Computed values

HSE06 predicts that the complex formed by B on the Al site and a vacancy on the Al sublattice (B$_\text{Al}$–V$_\text{Al}$) in wurtzite AlN (ground-state configuration in each charge state) (remark: not checked against measurements) has a transition level above the valence band top at a hydrostatic volume change of -1.5% (-2/-3) of 3.054 eV, a transition level above the valence band top at a hydrostatic volume change of +1.5% (-2/-3) of 3.000 eV, a transition level above the valence band top at -2% biaxial strain in the (001) plane (-2/-3) of 3.377 eV, a transition level above the valence band top at +2% biaxial strain in the (001) plane (-2/-3) of 2.677 eV, a transition level above the valence band top at -1% strain under uniaxial stress along [100] in the most favourable orientation (-2/-3) of 3.089 eV and a transition level above the valence band top at +1% strain under uniaxial stress along [100] in the most favourable orientation (-2/-3) of 2.952 eV.
r2SCAN ΔSCF on r2SCAN+rVV10 geometries gives a Cl atom (bonded to Mo, and to Ir of the surface; one of 2 alike) of intact adsorbed MoO2Cl2 on (111) surface of iridium with 25% of its fcc hollows occupied by oxygen in a 2×2 superstructure (coverage 0.98 × 10¹⁴ cm⁻²) (remark: its lab check passed, but had no case like this; a bond of the surface opens) a core-level Cl 2p3/2 binding energy (from the Fermi level, calibrated to one measured line) of 198.30 eV.
LAK on r2SCAN geometries predicts that a Zn atom (bonded to 4 O; 3.95 Å from the defect) at an O vacancy holding two H (charge 0; as two H on metals; the missing O was bonded to 2 In, 1 Ga and 1 Zn; nearest metals In at 2.1 Å, Zn at 2.2 Å, Ga at 2.3 Å, In at 2.6 Å and Zn at 3.0 Å) in amorphous InGaZnO4 (remark: such values missed their lab check; a learned potential made the glass) has a quadrupole coupling C_Q of ⁶⁷Zn of 23.1 MHz.
PBEsol ΔSCF on r2SCAN+rVV10 geometries predicts that a Ga atom (in C4H10Ga; bonded to 2 C, and to 2 N of the surface) of the adsorbed product of the step N-H* + GaEt3 → N-GaEt2* + C2H6 on (0001) face of beta-Si$_{3}$N$_{4}$ bearing 6.0 NH$_{2}$ and 6.0 NH species per square nanometre (coverage 0.67 × 10¹⁴ cm⁻²) (remark: its lab check passed, but had no case like this; its calibration, in a metal, may not carry over; the product may have lower forms) has a core-level Ga 2p3/2 binding energy (from the vacuum level of the adsorbate-free surface, calibrated to one measured line) of 1120.18 eV.
r2SCAN gives H interstitial in amorphous In-Ga-Zn-O (In:Ga:Zn = 2:1:3) (162-atom supercell, sample 6, E$_{F}$ at the CBM, referenced to ½H$_{2}$) (remark: a learned potential made the glass; not checked against measurements) a formation energy at the most stable site (charge +1) of -1.51 eV and a formation energy at the most stable site (charge -1, counting only the hydride at -1) of 1.01 eV.
r2SCAN on HSE06 geometries predicts that Al on the Hf site (Al$_\text{Hf}$) in orthorhombic HfO$_{2}$ in Pca2$_{1}$ (charge 0, spin 1/2, about C1 symmetry, nucleus: Hf with 7 O at 2.01 to 2.44 Å, 2.44 Å from the atom with the most spin) (remark: a lower, rearranged state exists; the electron may be partly the host's own; the isotropic part lacks core polarization) has an isotropic ¹⁷⁷Hf hyperfine coupling a of -10.5 MHz and an axial ¹⁷⁷Hf hyperfine coupling b (A∥ = a + 2b) of -0.28 MHz.
HSE06 on r2SCAN+rVV10 geometries predicts that orthorhombic Pca2_1 Hf$_{0.5}$Zr$_{0.5}$O$_{2}$ with La and Sc on 3.12% and 3.12% of the cation sites and compensating V_O on 1.56% of the O sites (stress-free, one Hf$_{15}$Zr$_{15}$LaScO$_{63}$ SQS, most favourable unconstrained ferroelectric reversal path identified in a cell of 32 f.u.) has a calculated band gap (at the transition state) of 5.5 eV.
HSE06 predicts that an interstitial H atom close to the interface between SiO$_{2}$ and 4H-SiC(1$\bar{1}$00) (on the a-SiO$_{2}$ side, 5.6 Å from interface 2, bonds: 1 O at charge +1, 1 Si at charge -1) (remark: one site in one model; the H stays a proton, with its electrons on the stack's own atoms; this method missed its lab check) has an effective correlation energy U (charge 0) of -1.14 eV.
rev-vdW-DF2 predicts that the reaction RuCl2(CO)3* + B* → RuCl(CO)3* + BCl* on the Ru(0001) surface (remark: this method missed its lab check) has an activation barrier from the separately adsorbed reactants of 0.67 eV.
r2SCAN+rVV10 predicts that an adatom of O on free-standing monolayer MoSi2N4 (remark: an unsure charge correction; such values missed their lab check) has a transition level above valence band (-1/-2) of 1.46 eV, a transition level below conduction band (-1/-2) of 0.44 eV and a transition level relative to the vacuum level (-1/-2) of -4.01 eV.
HSE06-D3(BJ)//r2SCAN+rVV10 predicts that the reaction [C6H5S]* + Mo(CO)6 → [C6H5S]Mo(CO)5* + CO at a full inhibitor layer of benzenethiol (bound by PhSH + OH* → C6H5S* + H2O; 2.7 per nm²), less one molecule per cell, on amorphous Al$_{2}$O$_{3}$ with 7.2 OH/nm² (simulation cell cross-section 1.11 nm²) (remark: not checked against measurements; one patch of a glass that a learned potential made; the slab has a lower form) has a transition-state energy (relative to the separated reactants) of 0.29 eV, an activation barrier (from the adsorbed state) of 1.02 eV, a reaction energy (from the separated reactants to the adsorbed products) of -0.41 eV and a reaction energy (from the separated reactants to the separated products) of -0.24 eV.
r2SCAN-D4//ωB97X-D3(BJ) predicts that MoO$_{2}$S → MoO$_{2}$ + S (gas phase) (remark: not checked against measurements) has a bond dissociation energy at 0 K of 4.38 eV.